Calculations on intact adsorbed H2O on dried amorphous SiO2, with strained, exposed Si and 1.4 free OH per nm² (coverage 0.69 per nm²) with r2SCAN on r2SCAN+rVV10 geometries (remark: one small patch, and a learned potential made the glass; the surface is metastable, as it has a lower form; at best metastable, as a reacted form is lower) yield an E_vac(with adsorbate) − E_vac(without adsorbate) of -0.46 eV.